r2SCAN+rVV10 gives a Si atom (in C3H9ClSbSeSi; bonded to 3 C and Se) of the adsorbed product of the step O-SbCl2* + Se(SiMe3)2 → O-SbCl(Se(SiMe3))* + SiMe3Cl (earlier: SbCl3 binds at O-H and loses Cl as HCl) on α-cristobalite SiO2(101) with 4.9 single silanols per nm² (coverage 0.61 per nm²) (remark: the product may have lower forms) a minimum Si–C bond length of 1.86 Å, a longest Si–C bond length of 1.87 Å, a Si-Se bond distance of 2.33 Å and a vertical distance above the highest heavy atom of the adsorbate-free surface of 2.4 Å.